DFT results

Q: What does HSE06+rVV10 on r2SCAN+rVV10 geometries give for one Sc atom on free-standing monolayer h-BN with a six-atom hole (one ring) (remark: the same calculation in r2SCAN+rVV10 missed its lab check)?
A: The binding energy (at its deepest site, against the free atom, positive if bound) is 7.06 eV and the energy relative to an adatom on the pristine sheet (at its deepest site) is -6.78 eV.

Q: What does r2SCAN+rVV10 give for one Cd atom on free-standing graphene with a four-atom vacancy (one C plus its three nearest neighbours removed) whose 6 rim atoms each carry one H (remark: this method missed its lab check)?
A: The binding energy (at its deepest site, against the free atom, positive if bound) is 0.22 eV, the energy relative to the free atom (at the transition state for passing through) is 2.26 eV, the energy relative to bulk Cd (at its deepest site) is 1.11 eV, the energy relative to bulk Cd (at the transition state for passing through) is 3.59 eV, the energy relative to an adatom on the pristine sheet (at its deepest site) is -0.05 eV and the energy relative to an adatom on the pristine sheet (at the transition state for passing through) is 2.44 eV.

Q: What does HSE06+rVV10 on r2SCAN+rVV10 geometries give for single Na atom on S-deficient freestanding monolayer 1T-ZrS2, one S atom removed from the top surface (remark: the same calculation in r2SCAN+rVV10 missed its lab check; a site away from the opening is lower)?
A: The binding energy (at its deepest site, against the free atom, positive if bound) is 2.27 eV and the energy relative to an adatom on the pristine sheet (at its deepest site) is 0.18 eV.

Q: What does PBEsol on rescaled r2SCAN geometries give for the B-S pair (interstitial B and S on Cu's site) in Cu in Fm-3m (108-site supercell, 3.45 Å apart, sharing no host neighbours, B beside 6 Cu) (remark: not checked against measurements; the lone B has another site of nearly the same energy)?
A: The binding energy (positive if they attract) is -0.003 eV.